First-principles data

KNa3GeNb2TeO12 (space group R3, no. 146) was studied in r²SCAN, where its heat of formation equals -2.19 eV/atom. VNi (space group P4/mmm, no. 123) was studied in OFR2, where its heat of formation equals -0.21 eV/atom. Within r²SCAN, YPdGa (space group Pnma, no. 62) is found to have a heat of formation of -0.94 eV/atom. Within HSE06, KBa3Sb2BO3 (space group P-6m2, no. 187) is found to have a heat of formation of -1.98 eV/atom. K2Cu2PtS4 (space group C2/m, no. 12) was studied in r²SCAN, where its heat of formation equals -0.71 eV/atom. NaCu3O4 (space group Pm-3n, no. 223) was studied in r²SCAN, where its heat of formation equals -0.93 eV/atom. CsTi2Nb4Sb6 (space group C2/m, no. 12) was studied in r²SCAN+rVV10, where its heat of formation equals -0.41 eV/atom. Within r²SCAN+rVV10, CuTe2O4I (space group Pca21, no. 29) is found to have a heat of formation of -0.86 eV/atom. Pt2In3Pb (space group Pn-3m, no. 224) was studied in PBEsol, where its heat of formation equals -0.37 eV/atom. CsGaSe2-mC64 was studied in HSE06, where its heat of formation equals -1.12 eV/atom. Within r²SCAN, AcWO4 (space group Cmcm) is found to have a heat of formation of -2.97 eV/atom. Within r²SCAN, BaAc3Cu2N4 (space group Amm2) is found to have a heat of formation of -0.90 eV/atom. Within r²SCAN, Ta3Co3GaSiAs (space group P212121, no. 19) is found to have a heat of formation of -0.45 eV/atom. Sc2Te3 (space group C2/c, no. 15) was studied in r²SCAN, where its heat of formation equals -1.44 eV/atom. KLa4In2N3 (space group R-3m, no. 166) was studied in PBEsol, where its heat of formation equals -0.89 eV/atom. Ba3ScZr2O8F (space group P4mm, no. 99) was studied in HSE06, where its heat of formation equals -3.46 eV/atom. Within r²SCAN+rVV10, W3TeS5 (space group P321) is found to have a heat of formation of -0.76 eV/atom. Within HSE06, KBiZn2Se4 (space group P-3m1, no. 164) is found to have a heat of formation of -0.79 eV/atom. V6NiPd (space group Pm-3) was studied in r²SCAN, where its heat of formation equals -0.15 eV/atom. Within HSE06+D3, CsRbIn2Te4 (space group I-4, no. 82) is found to have a heat of formation of -0.78 eV/atom. Pd2Cd3 (space group P2/m, no. 10) was studied in r²SCAN+rVV10, where its heat of formation equals -0.38 eV/atom. Within r²SCAN+rVV10, CsAuUSe3 (space group Cmcm, no. 63) is found to have a heat of formation of -1.26 eV/atom. Mn2Fe3As4 (space group P42/m, no. 84) was studied in r²SCAN, where its heat of formation equals -0.20 eV/atom. Cs6Pb5GaBr18 (space group P-1, no. 2) was studied in r²SCAN+rVV10, where its heat of formation equals -1.44 eV/atom.